| crystal | case | method | calculated electronic band gap [eV] |
|---|---|---|---|
| Ta₂CoC MAX phase | non-spin-polarized | DFT (r2SCAN) | 0.0 |